Formula  Space group  Functional  Heat of formation [eV atom⁻¹]
scandium niobium ruthenium boride (ScNb$_{2}$Ru$_{5}$B$_{2}$)  Cmmm  DFT (r2SCAN)  -0.59
Pt-Ga compound Pt$_{5}$Ga$_{3}$  Cmmm  DFT (r2SCAN)  -0.59
Ba-Ag-Zn-In compound Ba$_{2}$Ag$_{4}$ZnIn$_{3}$  P-4m2  DFT (r2SCAN)  -0.30
La-Ni-Cu-Sn compound La$_{2}$NiCu$_{3}$Sn$_{4}$  P-4m2  DFT (r2SCAN)  -0.51
Y-Ni-Cu compound YNiCu  Pmma  DFT (r2SCAN)  -0.28
FeO(SO4)  C2/c  r2SCAN+U  -1.34
SrCo$_{2}$(PO$_{4}$)$_{2}$·2H$_{2}$O  C2/m  r2SCAN+U  -2.02
Pt-Zn-Sn compound PtZnSn  Pnma  DFT (r2SCAN)  -0.47
Rb$_{2}$AlHF$_{4}$  P4/mmm  DFT (r2SCAN)  -2.86
C$_{4}$H$_{10}$N$_{4}$S$_{2}$  P2$_{1}$/c  r2SCAN+rVV10  -0.15
Cr-Pd-Pt compound Cr$_{3}$PdPt$_{12}$  P4/mmm  DFT (r2SCAN)  -0.27
Ba2ZnGa2  C2/m  DFT (r2SCAN)  -0.40
Ca-Pd-Al compound Ca$_{2}$PdAl$_{3}$  P6$_{3}$/mmc  DFT (r2SCAN)  -0.60
FeCoPt6  P4/mmm  DFT (r2SCAN)  -0.22
lanthanum gold bromide (La$_{7}$AuBr$_{12}$)  P-1  r2SCAN+rVV10  -1.91
KCuPuBr5  C2/c  r2SCAN+U  -1.56
La-Mg-Au-Zn compound La$_{2}$MgAu$_{4}$Zn$_{3}$  P-4m2  DFT (r2SCAN)  -0.62
RbLiSeO$_{4}$  P6$_{3}$  DFT (r2SCAN)  -1.56
lanthanum zinc silicide (LaZn$_{4}$Si$_{3}$)  P4/mmm  DFT (r2SCAN)  -0.27
Sc3Pd12Ga  P4/mmm  DFT (r2SCAN)  -0.77
Sr2CaBr6  P42/mnm  r2SCAN+rVV10  -2.34
palladium vanadium sulfide (PdV$_{2}$S$_{6}$)  C2/m  r2SCAN+rVV10  -0.75
MgCd(AsO$_{4}$)F  C2/c  DFT (r2SCAN)  -2.13
potassium lanthanum cerium oxide (K$_{3}$La$_{2}$CeO$_{6}$)  C2/m  r2SCAN+U  -2.95
radium actinium uranium oxide (Ra$_{2}$AcUO$_{6}$)  Fm-3m  r2SCAN+U  -3.38
ordered Rb$_{2}$Se$_{0.8}$S$_{0.2}$  I4/m  r2SCAN+rVV10  -1.25
titanium tantalum indium carbide (TiTaInC)  P-3m1  DFT (r2SCAN)  -0.64
Rb3KS2  P-4m2  r2SCAN+rVV10  -1.23
ScSi (scandium monosilicide)  Pnma  DFT (r2SCAN)  -0.86
cesium aluminum fluoride (Cs$_{2}$AlF$_{6}$)  Fm-3m  DFT (r2SCAN)  -3.08
Au2SbTe  R3m  DFT (r2SCAN)  -0.03
Dy3Ir3Ga8  Immm  DFT (r2SCAN)  -0.75